DFT results

r2SCAN meta-GGA gives a complex of interstitial H and Be replacing In in zinc-blende indium phosphide [F-43m, cubic] (charge 0, C3v symmetry, local vibrational mode: the 4th highest of 7 found about its light atoms, mostly of atoms other than the defect's H and Be) (remark: further local modes may be missing; may lie within the host's longitudinal optical band) a largest single-atom fractional contribution to the mode kinetic energy among the 3 P neighbors 2.17 Å away from the Be of the defect of 0.13, a fraction of the mode's kinetic energy on a P atom 2.17 Å from the defect's Be atom (2nd largest fraction among 3 such atoms) of 0.13, a mode KE fraction on one P at 2.17 Å from defect Be (3rd highest of 3 values) of 0.12, a largest single-atom fractional contribution to the kinetic energy of the mode among 3 nearby phosphorus atoms of 0.08, a fraction of the mode's kinetic energy on a nearby P atom (2nd largest contribution among 3 such atoms) of 0.07 and a squared amplitude of the normalized mass-weighted eigenvector on a nearby P atom (3rd largest value among 3 such atoms) of 0.06.